Simulation summary

r2SCAN+rVV10 run on freestanding (110)-oriented rutile SnO₂ (P42/mnm) film 4 cation layers thick, 2×1 in-plane cell, uptake of 2 HF per face per 43 Å² (remark: not checked against measurements) finished: ECN of cation layer 1 from each surface, averaged over the two sides = 5.9, ECN of cation layer 2 from each surface, averaged over the two sides = 6.0
r2SCAN+rVV10 run on freestanding HfO₂ membrane with (201) faces and 8 cation layers, derived from the antipolar orthorhombic Pbca polymorph, hkl in the 10.0 × 5.2 × 5.0 Å cell setting, 3 H₂O/74 Å² adsorbed on each face (remark: not checked against measurements; sensitive to the arrangement of H) finished: effective CN in cation plane 1, counted from the surface of higher vacuum energy = 5.7, effective CN in cation plane 2, counted from the surface of higher vacuum energy = 6.8, effective CN in cation plane 3, counted from the surface of higher vacuum energy = 6.8, effective CN in cation plane 4, counted from the surface of higher vacuum energy = 6.9, effective CN in cation plane 5, counted from the surface of higher vacuum energy = 6.9, effective CN in cation plane 6, counted from the surface of higher vacuum energy = 6.8
r2SCAN+rVV10 run on free-standing (101) slab of monoclinic (P21/c) Hf₀.₅Zr₀.₅O₂ with 8 cation layers, Hf and Zr on alternating planes, each surface covered with 2 H₂O per 41 Å² cell (remark: not checked against measurements) finished: ECN of cation layer 1 from each surface, averaged over the two sides = 5.8, ECN of cation layer 2 from each surface, averaged over the two sides = 6.7, ECN of cation layer 3 from each surface, averaged over the two sides = 6.6, ECN of cation layer 4 from each surface, averaged over the two sides = 6.7